Calculated properties

[r2SCAN] tetragonal AgCu2PS4 in #121: bulk modulus = 78 GPa
[r2SCAN+rVV10] trigonal Sn9C7 in #156: volume = 18 Å³/atom
[r2SCAN+D3(BJ)-ATM] tetragonal MgF2, +1% biaxial strain in the (110) plane: theoretical smallest direct gap = 7.947 eV; vs lab value: unstrained MgF2 (P42/mnm): band gap = 12.0 eV
[LDA] orthorhombic AuBiOS in #67: density of states within about 0.2 eV of the Fermi level = 0.043 states/eV per atom